DFT results

crystal; space group; system; functional; remark; hole mass (harmonic mean over directions) [m_e]
C8H9NSe; P-1, triclinic; under biaxial strain of -0.75% in the (001) plane; r2SCAN+D3(BJ); doubtful; 2.539